Calculated properties

Within HISS, Al on Hf's site next to interstitial H in monoclinic HfO2 in P21/c (net spin 1 μB at charge -1 and 0 μB at charge -2, in a metastable form at charge -1) (remark: one charge is never the lowest (negative U); it has rearranged away from the named sites; one vibration describes it poorly; the host also self-traps holes; such barriers missed their lab check, and real ones can be far lower) is found to have a classical capture barrier from the configuration-coordinate curves (hole capture at charge -2) of 0.65 eV and a Marcus capture barrier (hole capture at charge -2) of 0.24 eV.
A Ti_Si center in beta-Si₃N₄ in P6₃/m, No. 176 (net spin 1 μB at charge -1 and 2 μB at charge -2) was studied in DD-r2SCAN (remark: such barriers missed their lab check, and real ones can be far lower), where its classical capture barrier from the configuration-coordinate curves (electron capture at charge -1) equals 0.02 eV and its Marcus capture barrier (electron capture at charge -1) equals 0.02 eV.